Computed values

A Ga atom (bonded to 6 O; 2.68 Å from the defect) at interstitial H (charge +1; as a hydroxyl; nearest metals Zn at 2.2 Å, In at 2.6 Å, Ga at 2.7 Å, In at 2.8 Å and Ga at 2.9 Å) in amorphous InGaZnO4 was studied in r2SCAN (remark: not checked against measurements; a learned potential made the glass; without the cell's charged background, about 0.2 eV higher per unit of positive charge; with the core hole its sign may differ), where its ΔEB(Ga 1s, initial state) with respect to the pristine-film Ga average equals 0.08 eV and its initial-state chemical shift of the Ga 1s XPS binding energy from the same atom's defect-free value equals 0.16 eV.
A Ga atom (bonded to 4 O; 3.40 Å from the defect) at an O vacancy holding one H (charge +1; as H on metal; the missing O was bonded to 3 Ga; nearest metals Ga at 1.9 Å, Ga at 2.2 Å, Ga at 2.3 Å, Ga at 3.3 Å and Ga at 3.7 Å) in amorphous Ga2O3 was studied in r2SCAN (remark: not checked against measurements; a learned potential made the glass; without the cell's charged background, about 0.2 eV higher per unit of positive charge; with the core hole its sign may differ), where its ΔEB(Ga 1s, initial state) with respect to the pristine-film Ga average equals 0.22 eV and its initial-state chemical shift of the Ga 1s XPS binding energy from the same atom's defect-free value equals -0.02 eV.
A Ga atom (bonded to 4 O; 3.65 Å from the defect) at interstitial H (charge +1; as a hydroxyl; nearest metals Zn at 2.5 Å, Zn at 2.6 Å, Zn at 2.6 Å, Zn at 2.9 Å and Zn at 3.0 Å) in a-In–Ga–Zn–O with cation ratio In:Ga:Zn = 1:1:2 was studied in r2SCAN (remark: not checked against measurements; a learned potential made the glass; includes a lasting rearrangement of the glass; without the cell's charged background, about 0.2 eV higher per unit of positive charge; with the core hole its sign may differ), where its ΔEB(Ga 1s, initial state) with respect to the pristine-film Ga average equals -0.08 eV and its initial-state chemical shift of the Ga 1s XPS binding energy from the same atom's defect-free value equals -0.06 eV.
A Ga atom (neighbours O at 1.82, 1.82 and 1.91 Å; H at 1.54 Å; nearest metal In at 3.01 Å; 1.54 Å from the defect) at interstitial H (charge -1; as H on metal; nearest metals Ga at 1.5 Å, Ga at 2.5 Å, In at 2.6 Å, In at 3.0 Å and In at 3.1 Å) in a-In–Ga–Zn–O with cation ratio In:Ga:Zn = 2:2:1 was studied in r2SCAN (remark: not checked against measurements; a learned potential made the glass; usually not the lowest form at this charge; includes a lasting rearrangement of the glass; without the cell's charged background, about 0.2 eV higher per unit of positive charge; with the core hole its sign may differ), where its ΔEB(Ga 1s, initial state) with respect to the pristine-film Ga average equals 0.01 eV and its initial-state chemical shift of the Ga 1s XPS binding energy from the same atom's defect-free value equals -0.28 eV.
Within r2SCAN, a Ga atom (bonded to 5 O; 3.12 Å from the defect) at an O vacancy (charge 0; the missing O was bonded to 3 Ga; nearest metals Ga at 1.5 Å, Ga at 1.9 Å, Ga at 2.5 Å, Ga at 3.1 Å and Ga at 3.5 Å) in amorphous Ga-Zn mixed oxide with a molar Ga-to-Zn ratio of 5:1 (remark: not checked against measurements; a learned potential made the glass; with the core hole its sign may differ) is found to have a ΔEB(Ga 1s, initial state) with respect to the pristine-film Ga average of 0.09 eV and an initial-state chemical shift of the Ga 1s XPS binding energy from the same atom's defect-free value of 0.03 eV.
Within r2SCAN, a Ga atom (bonded to 5 O; 3.54 Å from the defect) at an O vacancy (charge 0; the missing O was bonded to 2 In and 1 Ga; nearest metals In at 1.8 Å, In at 2.3 Å, Ga at 3.0 Å, Ga at 3.1 Å and Ga at 3.3 Å) in amorphous In-Ga mixed oxide with a molar In-to-Ga ratio of 1:1 (remark: not checked against measurements; a learned potential made the glass; with the core hole its sign may differ) is found to have a ΔEB(Ga 1s, initial state) with respect to the pristine-film Ga average of -0.41 eV and an initial-state chemical shift of the Ga 1s XPS binding energy from the same atom's defect-free value of 0.06 eV.
Within r2SCAN, a Ga atom (bonded to 4 O; 1.92 Å from the defect) at an O vacancy (charge +2; the missing O was bonded to 2 In and 1 Ga; nearest metals Ga at 1.9 Å, In at 2.2 Å, In at 2.2 Å, In at 3.4 Å and In at 3.8 Å) in a-In–Ga–Zn–O with cation ratio In:Ga:Zn = 3:1:1 (remark: not checked against measurements; a learned potential made the glass; includes a lasting rearrangement of the glass; without the cell's charged background, about 0.2 eV higher per unit of positive charge; with the core hole its sign may differ) is found to have a ΔEB(Ga 1s, initial state) with respect to the pristine-film Ga average of 0.36 eV and an initial-state chemical shift of the Ga 1s XPS binding energy from the same atom's defect-free value of 0.04 eV.
A Ga atom (bonded to 4 O; to 5 O without the defect; 3.23 Å from the defect) at an O vacancy (charge +2; the missing O was bonded to 1 In, 1 Ga and 1 Zn; nearest metals In at 2.4 Å, Zn at 2.4 Å, Ga at 3.2 Å, Ga at 3.3 Å and In at 3.4 Å) in a-In–Ga–Zn–O with cation ratio In:Ga:Zn = 1:3:2 was studied in r2SCAN (remark: not checked against measurements; a learned potential made the glass; includes a lasting rearrangement of the glass; without the cell's charged background, about 0.2 eV higher per unit of positive charge; with the core hole its sign may differ), where its ΔEB(Ga 1s, initial state) with respect to the pristine-film Ga average equals 0.16 eV and its initial-state chemical shift of the Ga 1s XPS binding energy from the same atom's defect-free value equals 0.23 eV.
A Ga atom (bonded to 4 O; 3.09 Å from the defect) at an O vacancy (charge 0; the missing O was bonded to 1 Ga and 2 Zn; nearest metals Ga at 1.4 Å, Zn at 1.6 Å, Zn at 2.2 Å, Ga at 3.1 Å and Ga at 3.5 Å) in amorphous Ga-Zn oxide (Ga:Zn = 1:1) was studied in r2SCAN (remark: not checked against measurements; a learned potential made the glass; with the core hole its sign may differ), where its ΔEB(Ga 1s, initial state) with respect to the pristine-film Ga average equals 0.12 eV and its initial-state chemical shift of the Ga 1s XPS binding energy from the same atom's defect-free value equals -0.01 eV.
Within r2SCAN, a Ga atom (bonded to 5 O; 3.87 Å from the defect) at an O vacancy holding two H (charge 0; as two H on metals; the missing O was bonded to 3 In; nearest metals In at 2.1 Å, In at 2.1 Å, In at 2.1 Å, Ga at 3.2 Å and Zn at 3.7 Å) in a-In–Ga–Zn–O with cation ratio In:Ga:Zn = 1:2:1 (remark: not checked against measurements; a learned potential made the glass; with the core hole its sign may differ) is found to have a ΔEB(Ga 1s, initial state) with respect to the pristine-film Ga average of 0.18 eV and an initial-state chemical shift of the Ga 1s XPS binding energy from the same atom's defect-free value of -0.08 eV.
A Ga atom (bonded to 4 O; 2.65 Å from the defect) at interstitial H (charge +1; as a hydroxyl; nearest metals In at 2.5 Å, Ga at 2.7 Å, In at 2.7 Å, In at 2.8 Å and In at 3.1 Å) in a-In–Ga–Zn–O with cation ratio In:Ga:Zn = 2:1:1 was studied in r2SCAN (remark: not checked against measurements; a learned potential made the glass; without the cell's charged background, about 0.2 eV higher per unit of positive charge; with the core hole its sign may differ), where its ΔEB(Ga 1s, initial state) with respect to the pristine-film Ga average equals 0.03 eV and its initial-state chemical shift of the Ga 1s XPS binding energy from the same atom's defect-free value equals 0.17 eV.
Within r2SCAN, a Ga atom (bonded to 4 O; 3.88 Å from the defect) at interstitial H (charge -1; as a hydroxyl; nearest metals Zn at 2.4 Å, Zn at 2.4 Å, Ga at 3.1 Å, In at 3.4 Å and Ga at 3.4 Å) in amorphous In-Ga-Zn oxide (In:Ga:Zn = 1:1:4) (remark: not checked against measurements; a learned potential made the glass; metals trap two of the electrons, and in HSE06 such forms are almost never as stable as charge +1; without the cell's charged background, about 0.2 eV higher per unit of positive charge; with the core hole its sign may differ) is found to have a ΔEB(Ga 1s, initial state) with respect to the pristine-film Ga average of -0.13 eV and an initial-state chemical shift of the Ga 1s XPS binding energy from the same atom's defect-free value of 0.10 eV.
A Ga atom (bonded to 4 O; 3.76 Å from the defect) at an O vacancy holding one H (charge +1; as H on metal; the missing O was bonded to 4 In; nearest metals In at 2.0 Å, In at 2.3 Å, In at 2.4 Å, In at 2.4 Å and In at 3.4 Å) in a-In–Ga–Zn–O with cation ratio In:Ga:Zn = 3:1:2 was studied in r2SCAN (remark: not checked against measurements; a learned potential made the glass; the structure isn't a minimum in HSE06; includes a lasting rearrangement of the glass; without the cell's charged background, about 0.2 eV higher per unit of positive charge; with the core hole its sign may differ), where its ΔEB(Ga 1s, initial state) with respect to the pristine-film Ga average equals -0.02 eV and its initial-state chemical shift of the Ga 1s XPS binding energy from the same atom's defect-free value equals -0.27 eV.
Within r2SCAN, a Ga atom (neighbours O at 1.84, 1.87 and 1.94 Å; H at 1.61 Å; nearest metal Ga at 2.96 Å; 1.61 Å from the defect) at an O vacancy holding one H (charge +1; as H on metal; the missing O was bonded to 1 In and 2 Ga; nearest metals Ga at 1.7 Å, In at 2.0 Å, Ga at 2.8 Å, Ga at 2.9 Å and Ga at 3.3 Å) in a-In–Ga–Zn–O with cation ratio In:Ga:Zn = 2:3:1 (remark: not checked against measurements; a learned potential made the glass; without the cell's charged background, about 0.2 eV higher per unit of positive charge; with the core hole its sign may differ) is found to have a ΔEB(Ga 1s, initial state) with respect to the pristine-film Ga average of 0.37 eV and an initial-state chemical shift of the Ga 1s XPS binding energy from the same atom's defect-free value of 0.12 eV.
A Ga atom (bonded to 5 O; 3.43 Å from the defect) at an O vacancy holding two H (charge +2; as one H on metal and a hydroxyl; the missing O was bonded to 1 In and 2 Ga; nearest metals Ga at 1.6 Å, Ga at 2.0 Å, In at 2.6 Å, Ga at 3.2 Å and Ga at 3.3 Å) in a-In–Ga–Zn–O with cation ratio In:Ga:Zn = 1:4:1 was studied in r2SCAN (remark: not checked against measurements; a learned potential made the glass; without the cell's charged background, about 0.2 eV higher per unit of positive charge; with the core hole its sign may differ), where its ΔEB(Ga 1s, initial state) with respect to the pristine-film Ga average equals -0.23 eV and its initial-state chemical shift of the Ga 1s XPS binding energy from the same atom's defect-free value equals 0.15 eV.
A Ga atom (bonded to 4 O; 3.17 Å from the defect) at an O vacancy (charge +2; the missing O was bonded to 1 In, 2 Ga and 1 Zn; nearest metals In at 2.2 Å, Ga at 2.2 Å, Ga at 2.4 Å, Zn at 3.1 Å and Ga at 3.2 Å) in a-In–Ga–Zn–O with cation ratio In:Ga:Zn = 4:2:3 was studied in r2SCAN (remark: not checked against measurements; a learned potential made the glass; the structure isn't a minimum in HSE06; without the cell's charged background, about 0.2 eV higher per unit of positive charge; with the core hole its sign may differ), where its ΔEB(Ga 1s, initial state) with respect to the pristine-film Ga average equals 0.22 eV and its initial-state chemical shift of the Ga 1s XPS binding energy from the same atom's defect-free value equals 0.17 eV.
A Ga atom (bonded to 4 O; 3.25 Å from the defect) at an O vacancy (charge 0; the missing O was bonded to 1 Ga and 2 Zn; nearest metals Zn at 1.4 Å, Ga at 1.5 Å, Zn at 2.2 Å, Ga at 3.2 Å and Ga at 3.5 Å) in amorphous Ga-Zn oxide (Ga:Zn = 1:2) was studied in r2SCAN (remark: not checked against measurements; a learned potential made the glass; with the core hole its sign may differ), where its ΔEB(Ga 1s, initial state) with respect to the pristine-film Ga average equals 0.10 eV and its initial-state chemical shift of the Ga 1s XPS binding energy from the same atom's defect-free value equals 0.07 eV.